Calculated properties

When interstitial vanadium diffusion in dititanium nitride (P4<sub>2</sub>/mnm) is calculated with r²SCAN, the V magnetic moment at the saddle point is 0 μ_B, the transition-state relaxation volume is 10.7 Å³, the nearest vanadium-titanium distance at the transition state is 2.04 Å and the nearest vanadium-nitrogen distance at the transition state is 2.20 Å.